Calculated properties

According to HSE06, Cu incorporated on the Al sublattice (CuAl) in corundum (alumina) (charge -1, spin 1/2, about C1 symmetry, nucleus: Al with 6 O at 1.84 to 1.98 Å, 3.54 Å from the atom with the most spin) (remark: the isotropic part lacks core polarization) has an isotropic component of the aluminum-27 hyperfine interaction of 2.64 MHz and a ²⁷Al anisotropic hyperfine constant b (A∥ = a + 2b) of 0.74 MHz.